When a nanosheet of MgV2O2F8 (space group C2/m, monoclinic) (layer count 1) is calculated with rVV10, the ionization potential is 9.87 eV.

When the (11-20) surface of Ni2Ga2Al (space group P-3m1) (6.0 Å film) is calculated with MACE-MPA-0 (machine-learned potential), the surface energy is 1.31 J/m2.

When a (110)-oriented surface of Ag9Cu (space group P4/mmm, tetragonal) (6.1 Å thick) is calculated with DFT (LDA) (remark: doubtful: it includes the strain energy of another functional's geometry), the surface energy is 1.32 J/m2.

We ran DFT-PBEsol on LiScTl2F6 (space group Fm-3m) and found that its theoretical widest gap near the Fermi level is 4.250 eV and its theoretical gap between filled and empty levels is 4.250 eV.

When Hf2TaS4Se2 (space group C2/m, monoclinic) is calculated with r2SCAN+D3(BJ), the formation energy is -1.53 eV/atom.

We ran DFT (LDA) on sodium substituting for potassium (site 2 of 2) in K2SrSnCl6 (space group R3, rhombohedral) (1 in every 6 substituted) and found that its theoretical widest gap near the Fermi level is 3.620 eV and its theoretical gap between filled and empty levels is 3.620 eV.

When a sheet of Bi2Te3 (space group Pnma) (2 layers) is calculated with TM, the electron affinity is 4.12 eV. Experimentally, Bi2Te3 (R-3m) has an electron affinity of 5.2 eV.

We ran DFT-PBEsol on a (010)-oriented surface of Cu2I3 (space group Cc, monoclinic) (6.1 Å thick) and found that its surface energy is 0.19 J/m2.